Crystal, Symmetry, Case, Theory, Remark, E_form [eV]
InAl5N3As3, Cm, "neutral As vacancy (site 1 of 3), 36-atom cell, from the pure elements", r2SCAN, -, 2.17
cubic V7Rh, Im-3m, "v_V⁰ (next to 2 Rh and 6 V), Rh-rich case, periodic cell with 32 atoms", r2SCAN, -, 2.77
cubic V3Cu, Pm-3n, "neutral vanadium antisite on the Cu site, V-rich case, periodic cell with 32 atoms", r2SCAN, doubtful, -0.24
tetragonal ZrNbGe2Sb2, P4mm, "V_Zr⁰, 24-atom supercell, elemental reference states", HSE06, doubtful: it includes the strain energy of another functional's geometry, 4.26
tetragonal Zr6Sn2O, P4/mnc, "V_Sn⁰, 36-atom supercell, elemental reference states", BEEF-vdW, doubtful: it includes the strain energy of another functional's geometry, 3.72
double perovskite Sr2CeIrO6, -, "Sr_Ir⁰, 40-atom supercell, elemental reference states", HSE06, doubtful: it includes the strain energy of another functional's geometry, -2.12
monoclinic Ga4Al3N5P2, Cm, "V_Ga⁰ (site 2 of 4), 28-atom supercell, elemental reference states", r2SCAN, -, 5.97
orthorhombic CdHg3Zn4Te8, Pmm2, "V_Zn⁰ (site 1 of 3), 32-atom supercell, elemental reference states", r2SCAN, -, 2.33
hexagonal Sc3Co2In4, P-6, "Co_Sc⁰, 27-atom supercell, elemental reference states", r2SCAN, -, 2.39
orthorhombic Pd5Si, Cmcm, "V_Pd⁰ (next to 12 Pd), Si-rich case, periodic cell with 36 atoms", PBEsol, -, 0.89
tetragonal Ba5Au2Ga, I4/mcm, "V_Ba⁰ (8-fold site), 32-atom supercell, elemental reference states", HSE06, doubtful: it includes the strain energy of another functional's geometry, 0.87
monoclinic Li2TaO3, C2/m, "V_Li⁰ (site 3 of 3), 36-atom supercell, elemental reference states", PBEsol, -, 1.73
cubic Yb4Rh7As6, Im-3m, "V_Yb⁰, 34-atom supercell, elemental reference states", r2SCAN, doubtful, 3.94
orthorhombic Rb2ZnGe, Cmcm, "V_Ge⁰, 32-atom supercell, elemental reference states", WC, doubtful: it includes the strain energy of another functional's geometry, 2.42
cubic LaCu5, F-43m, "V_Cu⁰ (16-fold site), La-rich case, periodic cell with 24 atoms", SevenNet-l3i5 (machine-learned potential), -, 0.25
cubic Zr3TiO, Pm-3m, "V_O⁰, 35-atom supercell, elemental reference states", HSE06, doubtful: it includes the strain energy of another functional's geometry, 6.32